- OH on β-Si3N4(0001) with 6.0 H atoms bonded to surface Si and 6.0 NH groups per nm², coverage 0.67 per nm², reacted: its O on 1 Si, H came loose from the slab, and in the surface 1 Si-H bond opened: r²SCAN+rVV10 (remark: not checked against measurements; other products may be lower) reaction energy for chemisorption from the gas, with reaction at the surface (negative = exothermic) -1.84 eV
- an extra Hf atom in amorphous Pd80Si20, relaxed from the largest voids, mean over sites: PBEsol on r²SCAN geometries (remark: the same calculation in r2SCAN missed its lab check; a learned potential made the glass; other atoms move most in some hops; single hops understate the barrier to diffusion) activation energy of the lowest-barrier elementary jump 1.23 eV
- amorphous indium gallium oxide with an atomic In:Ga ratio of 2:1, O atom (bonded to 1 In and 3 Ga; to 1 In and 2 Ga without the defect; 3.24 Å from the defect) at an O vacancy holding one H (charge -1; as H on metal; the missing O was bonded to 2 In and 1 Ga; nearest metals Ga at 1.5 Å, In at 2.0 Å, In at 2.6 Å, In at 3.2 Å and Ga at 3.2 Å): HSE06 on r²SCAN geometries (remark: such values missed their lab check; a learned potential made the glass; it may ionize in a larger cell; metals trap two of the electrons, and in HSE06 such forms are almost never as stable as charge +1) ¹⁷O quadrupolar coupling constant C_Q 3.35 MHz
- interstitial fluorine in a stack of amorphous Al2O3 sandwiched between Ru(0001) electrodes, 3.5 Å inside the electrode from interface 2, 10.5×10¹³ per cm²: r²SCAN (remark: one site in one model; only its sign was checked against measurements) electron injection barrier shift (positive = EWF increase) -0.06 eV
- 3R-MoS2 in R3m, Gd on Mo's site: HSE06 + a hydrogenic model with r²SCAN's band mass (remark: the carriers may be the host's own; not checked against measurements; 4f levels left out) (-1/0) level relative to the valence band maximum 0.08 eV, (-1/0) level's depth below the conduction band minimum 1.21 eV
- bare (110)-oriented tungsten surface, ordered monolayer of the phosphonic acid C11H26NO3P (R-PO(OH)2 → RPO3H* + ½ H2, R = 11-aminoundecyl), 4.72 molecules per nm², 1 per cell: r²SCAN+rVV10 on rev-vdW-DF2 geometries (remark: not checked against measurements) per-molecule reaction energy ΔEr (from the uncoated surface and gaseous reactant, ΔEr < 0 favorable) -4.07 eV, work function of the surface without the monolayer 5.02 eV
- ordered Hf0.5Zr0.5O2 in Pc, no. 7, F(O)-Sr(Hf) complex, polar orthorhombic phase, Hf and Zr in alternate (001) planes, charge -1, on the O site with 2 Hf at 2.04 to 2.13 Å and 1 Zr at 2.17 Å, atom: Zr with 6 O at 2.03 to 2.32 Å and 1 F at 2.15 Å, 2.1 Å from the defect: PBEsol ΔSCF on r²SCAN geometries (remark: such values missed their lab check, which had only other elements) Zr 3d core-level shift relative to the perfect crystal 0.00 eV
- ZnO, Li(Zn)-Na(Zn) complex, in its lowest form at each charge: DD-r²SCAN (remark: not checked against measurements) lowest principal value of the force dipole tensor at defect charge q = -1, Fermi level at the top of the valence band (positive when it dilates the crystal) 2.4 eV, intermediate principal value of the force dipole tensor (elastic dipole, positive for dilation of the crystal) in the -1 charge state, EF at the valence band top 3.3 eV, maximum principal elastic dipole, charge -1, EF − E_VBM = 0 (positive for expansion) 3.7 eV
- the reaction Ru(acac)(CO)* → Ru(CO)* + acac* on Al/Ru-terminated RuAl(110), acac: acetylacetonate: harmonic transition-state theory on rev-vdW-DF2 (remark: this method missed its lab check on barriers; the saddle has no imaginary mode on a rigid slab) decadic logarithm of the forward rate coefficient in s⁻¹ at 200 °C 5.3, decadic logarithm of the forward rate coefficient in s⁻¹ at 300 °C 6.7, decadic logarithm of the forward rate coefficient in s⁻¹ at 400 °C 7.7, log10 of the reverse rate constant in s⁻¹ at 300 °C, per site at unit coverages 10.3
- HCOOH* → HCOO* + H* on Mo(110) precovered with 2.7 N(CH3)2/nm², 1.12 nm² cell: harmonic transition-state theory on optB88-vdW//rev-vdW-DF2 (remark: the same calculation in rev-vdW-DF2 missed its lab check on clean surfaces' barriers) decadic logarithm of the forward rate coefficient in s⁻¹ at 200 °C 10.1, decadic logarithm of the forward rate coefficient in s⁻¹ at 300 °C 10.7, decadic logarithm of the forward rate coefficient in s⁻¹ at 400 °C 11.0, log10 of the reverse rate constant in s⁻¹ at 300 °C, per site at unit coverages -2.6
- dissociation step *SiH3SiH2 → *SiH3 + *SiH2 on the (0001) facet of Ti5Si3 terminated by both Si and Ti: rev-vdW-DF2 (remark: not checked against measurements; the program warned about an electronic state) reaction energy with each species adsorbed separately -0.99 eV
- interstitial H near the interface of amorphous Al2O3 on amorphous SiO2, 0.7 Å into the amorphous SiO2 from interface 1, bonded to 1 O at charge +1, bonded to 2 Al at charge -1: TASK (remark: one site in one model; shallow levels aren't counted; its depth differs with its charge) most stable defect charge state with the Fermi energy at the amorphous Al2O3 valence-band edge 1 e, stable charge state with the Fermi level at the conduction band minimum of a-Al2O3 -1 e
- electron-impact ion-pair formation from gas-phase SeCl(NiPr2) yielding SeCl⁻ and rearranged NiPr2⁺: PBE0-D3(BJ)//ωB97X-D3(BJ) (remark: not checked against measurements) thermodynamic threshold (T = 0 K) 4.59 eV
- amorphous indium gallium zinc oxide with an atomic ratio of In:Ga:Zn = 2:3:1, In atom (bonded to 6 O; 3.99 Å from the defect) at an O vacancy with one H 2.1 Å away (charge -1; as H on metal; the missing O was bonded to 1 In and 2 Ga; the metals nearest to the vacant site are Ga at 1.6 Å, Ga at 1.6 Å, In at 2.3 Å, Ga at 3.5 Å and Ga at 3.8 Å): r²SCAN (remark: such values missed their lab check, which had only other elements; a learned potential made the glass; metals trap two of the electrons, and in HSE06 such forms are almost never as stable as charge +1) nuclear quadrupole interaction constant C_Q(¹¹⁵In) -62 MHz, EFG asymmetry parameter η 0.72
- pristine (001) facet of monoclinic-phase ZrO2, ordered monolayer of the amine C12H27N (R-NH2 → RNH2*, R = dodecyl), 2.48 molecules per nm², 2 per cell: rev-vdW-DF2 (remark: includes a rearrangement of the surface) gauche defect count of the molecular tails 0 per cell, mean number of adsorbate–substrate bonds 1 per molecule, average N–Zr bond length (molecule–surface) 2.36 angstrom
- GaAs, Be(Ga)-V(As) complex, net spin 1 μB at charge +1 and 0 μB at charge 0, in a metastable form at charge +1 and 0: r²SCAN (remark: one charge is never the lowest (negative U); one vibration describes it poorly; one charge would lose its carrier to a band; such values missed their lab check) effective vibrational energy ħΩ of the charge +1 state along the +1/0 configuration coordinate 9 meV, dimensionless Huang–Rhys coupling constant S for the defect relaxing in charge state 0 from its charge +1 geometry 54, effective vibrational energy ħΩ of the charge 0 state along the +1/0 configuration coordinate 13 meV, luminescence band width at 0 K for capture of an electron by the defect with charge +1 0.14 eV